Computed values

* 4H-silicon carbide (space group P63mc), substitutional Zn on the Si site, 4H polytype, charge -1, spin 1/2, on the hexagonal site of Si, about Cs symmetry, nucleus: Si with 4 C at 1.85 to 1.89 Å, 1.85 Å from the atom with the most spin: DFT-HSE06 (remark: the isotropic part lacks core polarization) smallest-magnitude principal value of the ²⁹Si hyperfine tensor 23.0 MHz, intermediate-magnitude principal value of the ²⁹Si hyperfine tensor 23.4 MHz, ²⁹Si A-tensor eigenvalue of greatest magnitude 24.2 MHz
* diamond cubic Si (space group Fd-3m), Au on Si's site next to interstitial H, charge +1, spin 1/2, about C1 symmetry, nucleus: Si with 3 Si at 2.32 to 2.39 Å and 1 Au at 2.36 Å, 4.01 Å from the atom with the most spin: DFT-HSE06 (remark: the isotropic part lacks core polarization) smallest-magnitude principal value of the ²⁹Si hyperfine tensor -0.51 MHz, intermediate-magnitude principal value of the ²⁹Si hyperfine tensor -1.94 MHz, ²⁹Si A-tensor eigenvalue of greatest magnitude -21.6 MHz